trigonal ordered Ta0.5Nb0.5WCo4 (space group P3m1, trigonal), neutral vacant W site (next to 12 Co, 1 Nb and 3 Ta), 36-atom host supercell, chemical potentials taken from the elemental phases
functional: r²SCAN+rVV10
remark: doubtful: it includes the strain energy of another functional's geometry
formation energy: -1.17 eV

tetragonal ordered CaMg0.25Zn0.75 (space group I4/mmm, tetragonal)
functional: GGA-PBEsol
calculated band gap E_g: 0.00 eV

hexagonal hafnium oxide (HfO) (space group P-62m, hexagonal)
functional: PET-OMat-S (machine-learned potential)
average volume per atom: 12.5 Å3/atom

trigonal Sn3ZrS7Se (space group P3m1, trigonal), neutral vacant Sn site (site 2 of 3), 36-atom host supercell, chemical potentials taken from the elemental phases
functional: r²SCAN-L
remark: doubtful: it includes the strain energy of another functional's geometry
formation energy: 6.01 eV

Tl2MnSiSe4 (space group I-42m), neutral Si vacancy, 32-atom cell, from the pure elements
functional: DFT-LDA
remark: not the ground state; doubtful: it includes the strain energy of another functional's geometry
formation energy: 3.06 eV

Al2TeSe4 (space group I4/m), Cl substituting for Se, 1 in 16
functional: GGA-PBEsol
calculated largest energy gap near the Fermi level: 0.261 eV
calculated occupied-unoccupied gap: 0.261 eV

rhombohedral intermetallic ScHf2Rh4Zn (space group R-3m, rhombohedral), Hg replacing Zn, 1 out of 4
functional: HSE
substitutional energy: 0.84 eV

tetragonal strontium scandium antimonide (SrScSb) (space group P4/nmm, tetragonal), (100)-oriented surface, 11.3 Å slab
functional: GGA-PBEsol
calculated band gap E_g: 0.00 eV